Within r2SCAN ΔSCF on r2SCAN+rVV10 geometries, a C atom (bonded to 3 H and C) of intact adsorbed AlH3(NEtMe2) on hydroxylated α-cristobalite SiO2(101) (single silanols, 4.9 OH/nm²) (coverage 0.61 per nm²) (remark: not checked against measurements) is found to have a core-level C 1s binding-energy shift (relative to C bonded to 3 H and C in gaseous AlH3(NEtMe2)) of -0.61 eV, an initial-state part of the C 1s shift (relative to C bonded to 3 H and C in gaseous AlH3(NEtMe2)) of 0.11 eV and a final-state (screening) part of the C 1s shift (relative to C bonded to 3 H and C in gaseous AlH3(NEtMe2)) of -0.72 eV.
A C atom (bonded to 2 O and C) of intact adsorbed EtCOOH on Mo(110)-(2×1) with 0.5 ML of O in threefold hollow sites (coverage 0.89 per nm²) was studied in r2SCAN ΔSCF on r2SCAN+rVV10 geometries (remark: not checked against measurements), where its C 1s CLS (reference: C bonded to 2 O and C in gas-phase C2H5CO2H, work function φ of the adsorbate-free surface added) equals -2.32 eV, its initial-state part of the C 1s shift (relative to C bonded to 2 O and C in gaseous EtCOOH, after adding the adsorbate-free surface's work function) equals 2.23 eV and its final-state (screening) part of the C 1s shift (relative to C bonded to 2 O and C in gaseous EtCOOH, after adding the adsorbate-free surface's work function) equals -4.55 eV.
A C atom (in C4H10Al; bonded to 3 H and C; one of 2 alike) of reacted AlEt3 (split into C4H10Al (on Ni) and C2H5 (on Si)) on bare NiSi(010), in the setting Pnma, whose b is the shortest axis (coverage 0.89 per nm²) was studied in RPBE ΔSCF on r2SCAN+rVV10 geometries (remark: not checked against measurements; the thin slab distorts; the surface is metastable, as it has a lower form; other products may be lower), where its core-level C 1s binding-energy shift (relative to C bonded to 3 H and C in gaseous AlEt3, after adding the adsorbate-free surface's work function) equals -1.22 eV.
A C atom (bonded to 2 O, and to 3 Ru of the surface) of intact adsorbed CO2 on bare Ru(0001) slab (coverage 0.99 per nm²) was studied in r2SCAN ΔSCF on r2SCAN+rVV10 geometries (remark: not checked against measurements), where its ΔE_B(C 1s) relative to C bound to 2 O in CO2(g), with the adsorbate-free work function φ added to the Fermi-referenced E_B equals -6.43 eV, its initial-state C 1s binding energy shift (vs. C bound to 2 O in gaseous CO2, work function of the adsorbate-free surface added) equals -1.00 eV and its screening contribution ΔE_scr to the C 1s XPS shift from C with 2 O nearest neighbours in CO2 vapour, after adding the surface's pre-adsorption work function equals -5.43 eV.
Within HSE06 ΔSCF on r2SCAN+rVV10 geometries, a C atom (in C9H17N2Zr; bonded to H, 2 C and Zr; one of 5 alike) of the adsorbed product of the step O-H* + ZrCp(NMe2)3 → O-Zr(C5H5)(NMe2)2* + HNMe2 on hydroxylated α-Al2O3(0001) surface with 15.3 bridging OH groups per nm² (coverage 0.73 per nm²) (remark: not checked against measurements; the product may have lower forms) is found to have a core-level C 1s binding-energy shift (relative to C bonded to H, 2 C and Zr in gaseous ZrCp(NMe2)3) of -1.60 eV.
Within HSE06 ΔSCF on r2SCAN+rVV10 geometries, a C atom (in C6H17HfN2O; bonded to 3 H and N; one of 2 alike) of the adsorbed product of the step O-Hf(NEtMe)3* + H2O → O-Hf(NEtMe)2(OH)* + HNEtMe (earlier: Hf(NEtMe)4 binds at O-H and loses NEtMe as HNEtMe) on hydroxylated monoclinic HfO2(-111) surface (2.3 terminal OH/nm², 2.3 bridging OH/nm²) (coverage 0.76 per nm²) (remark: not checked against measurements; the product may have lower forms) is found to have a C 1s core-electron binding energy (CEBE) relative to that of C with 3 H and one N as bonded neighbors in the free TEMAH molecule of 0.03 eV.
A C atom (bonded to 3 H and C) of intact adsorbed EtOH on hydroxylated wz-ZnO(0001) (5.6 μ-OH nm⁻²) (coverage 0.92 per nm²) was studied in HSE06 ΔSCF on r2SCAN+rVV10 geometries (remark: not checked against measurements; the slab has an unscreened polarization field; at best metastable, as a reacted form is lower; a bond of the surface opens), where its core-level C 1s binding-energy shift (relative to C bonded to 3 H and C in gaseous EtOH) equals -2.03 eV.
A C atom (bonded to 3 H and C; one of 3 alike) of intact adsorbed GaEt3 on bare Cu(111) slab (coverage 1.14 per nm²) was studied in PBEsol ΔSCF on r2SCAN+rVV10 geometries (remark: not checked against measurements), where its C 1s binding energy plus adsorbate-free surface work function, minus the 1s binding energy of C bonded to 3 H and C in gaseous triethylgallium equals -1.50 eV.